{"compound": "MgCaS2", "space_group": "#123", "method": "DFT-PBEsol", "mean atomic volume [Å³ per atom]": 20}
{"compound": "FeCo", "space_group": "#65", "method": "PBE+rVV10L", "D(E) averaged from about 0.2 eV below to about 0.2 eV above E_F [states/eV per atom]": 1.093, "electron spin polarization in an energy window around E_F [%]": -58.09, "largest single-site spin moment (m_max) [μB]": 2.506, "expt.": "FeCo (Pm-3m): ordered moment = 2.9 μB (for Fe)"}
{"compound": "Zr2SrBaO6", "space_group": "#123", "method": "DFT-PBE", "remark": "doubtful", "formation energy per atom [eV per atom]": -3.3}
{"compound": "In3Ge2", "space_group": "#12", "system": "at the lattice parameters of In3Sn2", "method": "DFT-PBE", "average nearest-neighbor distance [angstrom]": 3.125, "⟨d⟩ from the Ge site to its 12 NNs [angstrom]": 3.440}
{"compound": "TaLaN2O", "space_group": "#69", "system": "[010] axis strained uniaxially by -1%", "method": "DFT (r2SCAN)", "longest Ta–X distance (X = first-shell neighbor) [angstrom]": 2.074, "mean lateral strain ε_lat [%]": 0.231}
{"compound": "PbSi3", "space_group": "#160", "method": "DFT (LDA)", "lowest zone-centre optic mode frequency (negative when imaginary) [cm^-1]": 69.08}
{"compound": "FeKTe2", "space_group": "#15", "system": "+3% biaxial strain parallel to (010), zero out-of-plane strain", "method": "hybrid DFT (HSE06)", "calculated direct band gap [eV]": 1.547, "largest single-site spin moment (m_max) [μB]": 3.615}
{"compound": "Ti2HfBa3O9", "space_group": "#25", "system": "-2.4% (100) biaxial strain", "method": "DFT (r2SCAN)", "remark": "doubtful", "hole effective mass m_h* harmonically averaged over directions [m₀]": 1.279}
{"compound": "CuGeSb2S5", "space_group": "#156", "system": "+1% (0001) biaxial strain", "method": "rev-vdW-DF2", "a-axis lattice constant [angstrom]": 3.833, "length of lattice vector c [angstrom]": 14.78, "calculated density [g/cm³]": 4.769, "average nearest-neighbor distance [angstrom]": 2.624, "distance from sulfur to the closest atom in its first coordination shell [angstrom]": 2.512, "longest S–X distance (X = first-shell neighbor) [angstrom]": 2.882}
{"compound": "TiGeO4", "space_group": "Cmmm", "method": "DFT (r2SCAN)", "formation energy per atom [eV per atom]": -2.6}
{"compound": "SnZnO2", "space_group": "#99", "method": "PBE+D3(BJ)", "formation energy per atom [eV per atom]": -1.2}
{"compound": "Pb2SSe", "space_group": "#123", "system": "[001] axis strained uniaxially by -1%", "method": "DFT-PBE", "energy relative to the unstrained structure [meV per atom]": 1.119, "uniaxial stress (+ tensile, − compressive) [GPa]": -1.247}
{"compound": "AlSc2GaN4", "space_group": "#139", "system": "at p = 6 GPa", "method": "DFT-PBE", "calculated VBM–CBM gap [eV]": 0.3}
{"compound": "VMoP2F2", "space_group": "#187", "method": "r2SCAN+rVV10", "net spin moment [μ_B/atom]": 0.1}
{"compound": "CuIn2", "space_group": "#225", "system": "[001] axis strained uniaxially by -0.8%", "method": "DFT-PBEsol", "lowest zone-centre optic mode frequency (negative when imaginary) [cm^-1]": 123.8}
{"compound": "BiSbI6", "system": "nanosheet, under an in-plane biaxial strain of -0.8%", "method": "WC", "ionization potential [eV]": 6.2}